Calculated properties

crystal	functional	remark	result
Pbam PbZrO₃ (001) covered by Fd3̄m MgRh₂O₄ (100)	r2SCAN+rVV10 with HSE06 band edges	-	valence band offset of MgRh₂O₄ with respect to PbZrO₃ -0.71 eV; conduction band offset of MgRh₂O₄ with respect to PbZrO₃ -1.13 eV
ZrS₂/WSeTe vdW heterojunction	HSE06 with r2SCAN's spin-orbit shift	unreliable, as it has next to no gap	theoretical bandgap of WSeTe 1.493 eV; theoretical bandgap of ZrS₂ 1.981 eV
interface between ZrSi and Si (110), with In segregated at the interface	r2SCAN with HSE06 band edges	this method failed its lab check	electron Schottky barrier 0.43 eV; hole Schottky barrier 0.69 eV
Ge₇Sn covered by a-SiO₂	r2SCAN	a learned potential made the glass; this method failed its lab check	density of the insulating layer 2.308 g cm⁻³; insulator ε∞ 2.179